DFT results

crystal  space group  functional  remark  net magnetization [μ_B/atom]
MnZnGe  P4/nmm  WC  not the ground state  0.64